Compound	System	Method	Remark	Result
reaction Ru(chd)(CO)3* + O* → Ru(cyclo[CH2CHCHCHCHCH])(CO)3* + OH* on Ru(10-15) precovered with 5.9 O per nm²	1.69 nm² cell, chd: 1,3-cyclohexadiene	harmonic transition-state theory on r2SCAN+rVV10//rev-vdW-DF2	the same calculation in rev-vdW-DF2 missed its lab check on clean surfaces' barriers; a ligand is bound by another atom than usual; the layer rearranges into a higher form than its reference, and a lower one may exist; an adsorbed state may be short-lived; the search may have missed a lower arrangement of the layer; may be too fast, as any rise to the separated fragments isn't counted	common logarithm of the rate constant of the forward reaction in s⁻¹ per site, at 200 °C and unit coverages 1.2; common logarithm of the rate constant of the forward reaction in s⁻¹ per site, at 300 °C and unit coverages 3.2; common logarithm of the rate constant of the forward reaction in s⁻¹ per site, at 400 °C and unit coverages 4.6
the reaction CH3CCHCCH* → CH2CCHCCH* + H* on Al-terminated NiAl(100)	-	harmonic transition-state theory on r2SCAN+rVV10//rev-vdW-DF2	the same calculation in rev-vdW-DF2 missed its lab check on barriers	log10(k_1/s⁻¹), forward step, T = 200 °C 4.8; log10(k_1/s⁻¹), forward step, T = 300 °C 6.2; log10(k_1/s⁻¹), forward step, T = 400 °C 7.2; 300 °C reverse rate constant per site at unit coverages, log10(k/s⁻¹) 4.2
reaction Rh(hfac)(CO)2* → Rh(CO)2* + hfac* on Rh(211) precovered with 5.6 Al per nm²	1.78 nm² cell, hfac: hexafluoroacetylacetonate	harmonic transition-state theory on optB88-vdW//rev-vdW-DF2	the same calculation in rev-vdW-DF2 missed its lab check on clean surfaces' barriers; it may split as it lands; may be too fast, as any rise to the separated fragments isn't counted; DFT didn't follow the whole path	log10(k_1/s⁻¹), forward step, T = 200 °C -8.1; log10(k_1/s⁻¹), forward step, T = 300 °C -4.4; log10(k_1/s⁻¹), forward step, T = 400 °C -1.7
chlorine-assisted abstraction HCOOH* + Cl* → HCOO* + HCl* on Ir(111) precovered with 7.8 Cl per nm²	1.03 nm² cell	harmonic transition-state theory on r2SCAN+rVV10//rev-vdW-DF2	the same calculation in rev-vdW-DF2 missed its lab check on clean surfaces' barriers; the search may have missed a lower arrangement of the layer	common logarithm of the rate constant of the forward reaction in s⁻¹ per site, at 200 °C and unit coverages 5.4; common logarithm of the rate constant of the forward reaction in s⁻¹ per site, at 300 °C and unit coverages 6.1; common logarithm of the rate constant of the forward reaction in s⁻¹ per site, at 400 °C and unit coverages 6.6; 300 °C reverse rate constant per site at unit coverages, log10(k/s⁻¹) 7.3